Computed values

(111) face of bare silver, ordered monolayer of the thiol C6H5F9S (R-SH → RS* + ½ H2, R = 1H,1H,2H,2H-perfluorohexyl), 2.78 molecules per nm², 1 per cell
functional: optB88-vdW on rev-vdW-DF2 geometries
remark: not checked against measurements; noisy by about 0.05 eV
bare-surface work function Φ_0: 4.79 eV

bare W(110), ordered monolayer of the phosphonic acid C11H25O4P (R-PO(OH)2 → RPO3H* + ½ H2, R = 11-hydroxyundecyl), 4.04 molecules per nm², 2 per cell
functional: optB88-vdW on rev-vdW-DF2 geometries
remark: not checked against measurements; noisy by about 0.05 eV
bare-surface work function Φ_0: 5.07 eV

(111) face of bare iridium, ordered monolayer of the thiol C12H26S (R-SH → RS* + ½ H2, R = dodecyl), 4.49 molecules per nm², 2 per cell
functional: optB88-vdW on rev-vdW-DF2 geometries
remark: not checked against measurements; noisy by about 0.05 eV
bare-surface work function Φ_0: 5.77 eV

bare Au(111), ordered monolayer of the alkyne C10H18 (R-C≡CH → RCC* + ½ H2, R = octyl), 5.49 molecules per nm², 2 per cell
functional: optB88-vdW on rev-vdW-DF2 geometries
remark: not checked against measurements; noisy by about 0.05 eV; without the herringbone reconstruction
bare-surface work function Φ_0: 5.49 eV

(110) face of bare molybdenum, ordered monolayer of the phosphonic acid C8H19O3P (R-PO(OH)2 → RPO3H* + ½ H2, R = octyl), 3.58 molecules per nm², 1 per cell
functional: optB88-vdW on rev-vdW-DF2 geometries
remark: not checked against measurements; noisy by about 0.05 eV
bare-surface work function Φ_0: 4.85 eV

bare Cu(111), ordered monolayer of the thiol C11H25NS (R-SH → RS* + ½ H2, R = 11-aminoundecyl), 3.64 molecules per nm², 1 per cell
functional: optB88-vdW on rev-vdW-DF2 geometries
remark: not checked against measurements; noisy by about 0.05 eV
bare-surface work function Φ_0: 5.08 eV

(0001) face of bare ruthenium, ordered monolayer of the amine C6H7N (R-NH2 → RNH2*, R = phenyl), 3.17 molecules per nm², 1 per cell
functional: optB88-vdW on rev-vdW-DF2 geometries
remark: not checked against measurements; noisy by about 0.05 eV
bare-surface work function Φ_0: 5.32 eV